Calculated properties

Hf₂ZrSnSe₈ (I4̄2m, #121) by DFT (r2SCAN) -> calculated density 6.866 g cm⁻³, average distance from each atom to its closest neighbor 2.617 Å, a 6.499 Å, length of lattice vector c 13.73 Å, mean distance between the Se site and its first-shell neighbors 2.701 Å
TaTi₃Si₄ (Pmmm, #47), +1.6% uniaxial strain along [100], other dimensions held by DFT-PBEsol -> mean density of states in a window of roughly ±0.2 eV centred on E_F 0.593 states/eV per atom, strain energy per atom 2.806 meV per atom, σ_uniaxial (tensile > 0) 3.818 GPa
Mg₂ZnO₃ (I4/mmm, #139) by DFT-PBEsol -> mean atomic volume 9.5 Å³/atom
PtCoGeSi (Pmc2₁, #26) by MACE-MPA-0 (machine-learned potential) -> lowest zone-centre optic mode frequency (negative when imaginary) 82.62 cm^-1